1. rhombohedral GeMg2O6W in R3: DFT (PBEsol) (remark: doubtful) hole effective mass m_h* harmonically averaged over directions 1.534 m0
2. InGa3Te4 in P3m1: PBE+D3 (remark: doubtful: the gap is so narrow that the bands may be inverted) hole effective mass m_h* harmonically averaged over directions 0.088 m0
3. GaBP2 in R3m, +0.8% biaxial strain in the (0001) plane: DFT (PBE) hole effective mass m_h* harmonically averaged over directions 0.259 m0, energy relative to the unstrained structure 1.435 meV atom⁻¹, mean in-plane stress σ_∥ (positive = tensile) 1.792 GPa
4. tetragonal CdO2Sn in P4mm, at 3 GPa: rev-vdW-DF2 hole effective mass m_h* harmonically averaged over directions 0.590 m0